Relaxed structures from a DFT study of O on F's site next to Y on Ca's site in CaF2 (Fm-3m)

They can include metastable forms, forms that only their symmetry keeps from distorting, and reference structures, such as a clean host or a free molecule. Many lattices were held, and may come from another functional. Learned potentials proposed many of the starting structures, and made any amorphous part.

A supercell with the defect (23 Ca, 47 F, 1 O and 1 Y atoms), relaxed in r2SCAN:
72
Lattice="2.7193 5.4386 8.1578 -5.4386 -2.7193 8.1578 10.8771 -2.7193 2.7193" pbc="T T T"
Ca 2.721 -0.011 2.708
F -1.357 -1.366 4.048
F 1.366 1.358 4.047
F 1.359 -1.363 4.053
F 4.084 -1.363 4.068
F 6.817 -1.38 4.077
F 4.08 1.34 4.065
F 9.55 -1.391 4.168
Ca 0.004 -0.006 5.428
Ca 5.455 -0.014 5.434
Ca 2.725 2.691 5.415
Ca 8.123 -2.714 5.48
F -1.344 -1.358 6.776
F 1.361 -1.361 6.778
F 4.068 -1.353 6.79
F 6.794 -1.359 6.812
F 9.515 -1.361 6.831
F 1.353 1.339 6.777
F 4.086 1.384 6.784
F 6.796 1.358 6.796
Ca -0.007 -2.722 8.144
Ca 2.719 0.005 8.144
Ca 5.366 -2.762 8.212
Ca -2.699 0.016 8.16
Ca 8.155 0.002 8.165
Ca -0.018 2.698 8.161
Ca 5.44 2.715 8.152
F 1.285 -4.068 9.511
F -4.137 -1.376 9.467
F -1.382 -1.364 9.511
F 1.349 -1.354 9.492
F 6.796 -1.384 9.538
F 9.52 -1.362 9.528
F 4.068 -1.283 9.511
F -1.351 1.347 9.53
F 1.364 1.383 9.511
F 4.083 1.396 9.508
F 6.802 1.355 9.508
F 9.536 1.358 9.538
F 1.371 4.133 9.467
F 4.039 4.118 9.478
F 6.758 4.07 9.508
O 4.128 -4.13 9.579
F 6.874 -4.118 9.557
F 12.274 1.283 9.557
Y 5.341 -5.344 10.792
Ca 2.763 -2.765 10.815
Ca 0.019 -0.022 10.877
Ca 5.442 -0.006 10.875
Ca 2.728 2.715 10.866
Ca 8.162 2.714 10.875
F 1.367 -1.367 12.233
F 4.094 -1.382 12.236
F -1.339 1.339 12.247
F 6.806 1.348 12.213
F 1.375 1.354 12.224
F 4.083 1.354 12.225
F 6.813 -1.373 12.262
F 9.531 1.345 12.263
Ca 5.432 -2.686 13.638
Ca 2.731 -0.018 13.592
Ca 8.158 -0.002 13.611
Ca 0.026 2.712 13.573
Ca 5.441 2.715 13.587
F 1.335 1.354 14.943
F 4.068 1.367 14.948
F 6.791 1.367 14.894
F 4.079 -1.354 14.97
F 6.811 -1.356 14.993
F 9.509 1.343 14.993
F -1.416 1.411 14.971
Ca 5.48 0.071 16.37

A supercell with the defect (23 Ca, 47 F, 1 O and 1 Y atoms), relaxed in HSE06:
72
Lattice="2.7193 5.4386 8.1578 -5.4386 -2.7193 8.1578 10.8771 -2.7193 2.7193" pbc="T T T"
Ca 2.721 -0.012 2.707
F -1.359 -1.367 4.047
F 1.366 1.356 4.046
F 1.36 -1.364 4.053
F 4.083 -1.366 4.067
F 6.818 -1.379 4.079
F 4.081 1.341 4.066
F 9.551 -1.396 4.164
Ca 0.004 -0.006 5.428
Ca 5.455 -0.015 5.434
Ca 2.725 2.692 5.416
Ca 8.122 -2.715 5.481
F -1.343 -1.355 6.776
F 1.36 -1.361 6.777
F 4.068 -1.351 6.79
F 6.791 -1.361 6.813
F 9.515 -1.36 6.831
F 1.354 1.342 6.775
F 4.084 1.384 6.784
F 6.797 1.358 6.796
Ca -0.007 -2.721 8.143
Ca 2.719 0.005 8.143
Ca 5.362 -2.766 8.216
Ca -2.7 0.016 8.161
Ca 8.154 0.002 8.165
Ca -0.018 2.698 8.16
Ca 5.439 2.716 8.152
F 1.283 -4.068 9.512
F -4.14 -1.377 9.463
F -1.385 -1.365 9.511
F 1.349 -1.352 9.491
F 6.796 -1.382 9.539
F 9.518 -1.362 9.529
F 4.066 -1.284 9.511
F -1.349 1.346 9.53
F 1.364 1.382 9.51
F 4.085 1.398 9.507
F 6.801 1.355 9.507
F 9.538 1.36 9.538
F 1.375 4.138 9.463
F 4.037 4.12 9.478
F 6.759 4.071 9.507
O 4.131 -4.133 9.582
F 6.869 -4.122 9.56
F 12.277 1.287 9.56
Y 5.338 -5.34 10.789
Ca 2.766 -2.768 10.812
Ca 0.021 -0.023 10.877
Ca 5.442 -0.005 10.875
Ca 2.729 2.716 10.865
Ca 8.162 2.714 10.875
F 1.367 -1.368 12.232
F 4.096 -1.381 12.236
F -1.338 1.337 12.248
F 6.807 1.347 12.212
F 1.377 1.355 12.223
F 4.083 1.353 12.225
F 6.813 -1.374 12.265
F 9.53 1.342 12.264
Ca 5.432 -2.686 13.639
Ca 2.732 -0.019 13.592
Ca 8.158 -0.003 13.611
Ca 0.026 2.711 13.573
Ca 5.441 2.715 13.586
F 1.333 1.352 14.942
F 4.068 1.369 14.948
F 6.789 1.367 14.893
F 4.078 -1.356 14.97
F 6.813 -1.356 14.995
F 9.511 1.343 14.994
F -1.419 1.416 14.975
Ca 5.483 0.074 16.374

A supercell with the defect (23 Ca, 47 F, 1 O and 1 Y atoms), relaxed in PBEsol:
72
Lattice="2.7193 5.4386 8.1578 -5.4386 -2.7193 8.1578 10.8771 -2.7193 2.7193" pbc="T T T"
Ca 2.722 -0.013 2.708
F -1.36 -1.367 4.046
F 1.366 1.358 4.046
F 1.36 -1.362 4.055
F 4.083 -1.366 4.068
F 6.818 -1.379 4.078
F 4.08 1.341 4.066
F 9.551 -1.395 4.161
Ca 0.004 -0.006 5.428
Ca 5.456 -0.014 5.434
Ca 2.725 2.692 5.415
Ca 8.122 -2.714 5.481
F -1.346 -1.355 6.776
F 1.359 -1.361 6.778
F 4.068 -1.351 6.791
F 6.795 -1.359 6.81
F 9.517 -1.361 6.829
F 1.353 1.343 6.775
F 4.083 1.385 6.784
F 6.796 1.36 6.798
Ca -0.006 -2.721 8.143
Ca 2.719 0.004 8.143
Ca 5.361 -2.767 8.217
Ca -2.7 0.016 8.161
Ca 8.154 0.002 8.163
Ca -0.018 2.698 8.16
Ca 5.44 2.716 8.154
F 1.287 -4.069 9.512
F -4.14 -1.379 9.462
F -1.385 -1.365 9.51
F 1.35 -1.352 9.492
F 6.797 -1.382 9.539
F 9.518 -1.362 9.529
F 4.067 -1.289 9.512
F -1.35 1.347 9.529
F 1.363 1.383 9.51
F 4.084 1.394 9.508
F 6.801 1.354 9.508
F 9.538 1.359 9.539
F 1.377 4.138 9.462
F 4.042 4.114 9.482
F 6.762 4.071 9.508
O 4.127 -4.13 9.578
F 6.866 -4.12 9.559
F 12.275 1.29 9.559
Y 5.34 -5.342 10.79
Ca 2.767 -2.769 10.811
Ca 0.021 -0.023 10.877
Ca 5.442 -0.007 10.876
Ca 2.73 2.715 10.865
Ca 8.163 2.713 10.876
F 1.364 -1.366 12.234
F 4.096 -1.381 12.236
F -1.339 1.337 12.248
F 6.808 1.347 12.214
F 1.376 1.357 12.223
F 4.083 1.354 12.225
F 6.813 -1.375 12.264
F 9.531 1.342 12.264
Ca 5.431 -2.686 13.638
Ca 2.731 -0.019 13.592
Ca 8.158 -0.003 13.611
Ca 0.025 2.712 13.572
Ca 5.441 2.715 13.588
F 1.333 1.353 14.942
F 4.068 1.368 14.949
F 6.789 1.366 14.896
F 4.076 -1.358 14.967
F 6.812 -1.355 14.994
F 9.511 1.343 14.994
F -1.419 1.417 14.975
Ca 5.484 0.075 16.375

A supercell with the defect (23 Ca, 47 F, 1 O and 1 Y atoms), relaxed in RPBE:
72
Lattice="2.7193 5.4386 8.1578 -5.4386 -2.7193 8.1578 10.8771 -2.7193 2.7193" pbc="T T T"
Ca 2.72 -0.012 2.706
F -1.359 -1.367 4.046
F 1.366 1.357 4.046
F 1.36 -1.362 4.053
F 4.083 -1.365 4.067
F 6.818 -1.379 4.078
F 4.083 1.339 4.065
F 9.545 -1.389 4.166
Ca 0.004 -0.006 5.427
Ca 5.456 -0.016 5.434
Ca 2.727 2.69 5.413
Ca 8.12 -2.715 5.483
F -1.345 -1.356 6.776
F 1.36 -1.362 6.778
F 4.069 -1.351 6.791
F 6.789 -1.363 6.816
F 9.515 -1.359 6.83
F 1.354 1.342 6.776
F 4.085 1.382 6.783
F 6.798 1.358 6.795
Ca -0.007 -2.722 8.143
Ca 2.719 0.005 8.143
Ca 5.362 -2.765 8.216
Ca -2.7 0.017 8.162
Ca 8.153 0.003 8.165
Ca -0.019 2.697 8.162
Ca 5.439 2.717 8.151
F 1.286 -4.068 9.513
F -4.136 -1.373 9.468
F -1.383 -1.365 9.51
F 1.351 -1.353 9.491
F 6.796 -1.382 9.538
F 9.518 -1.362 9.528
F 4.067 -1.288 9.513
F -1.349 1.347 9.532
F 1.363 1.381 9.509
F 4.084 1.395 9.507
F 6.801 1.355 9.508
F 9.537 1.36 9.538
F 1.371 4.134 9.468
F 4.04 4.116 9.479
F 6.762 4.071 9.507
O 4.126 -4.128 9.577
F 6.87 -4.115 9.554
F 12.271 1.285 9.554
Y 5.336 -5.338 10.788
Ca 2.765 -2.767 10.813
Ca 0.022 -0.024 10.876
Ca 5.442 -0.006 10.876
Ca 2.729 2.716 10.864
Ca 8.162 2.713 10.876
F 1.369 -1.371 12.231
F 4.096 -1.381 12.237
F -1.338 1.336 12.246
F 6.808 1.348 12.214
F 1.378 1.354 12.222
F 4.083 1.354 12.225
F 6.813 -1.373 12.264
F 9.529 1.343 12.265
Ca 5.433 -2.684 13.641
Ca 2.733 -0.019 13.592
Ca 8.159 -0.003 13.612
Ca 0.027 2.71 13.571
Ca 5.44 2.715 13.586
F 1.335 1.352 14.941
F 4.069 1.367 14.948
F 6.789 1.366 14.896
F 4.08 -1.353 14.974
F 6.813 -1.354 14.996
F 9.509 1.343 14.995
F -1.415 1.413 14.971
Ca 5.482 0.074 16.374
